DFT results

AuIrF6 (space group P-1)
functional: DFT-r2SCAN
theoretical change in band gap per unit volumetric strain: -1.15 eV
theoretical direct-gap volume deformation potential aV: -1.06 eV
logarithmic derivative of the magnetic moment with respect to volume: 0.02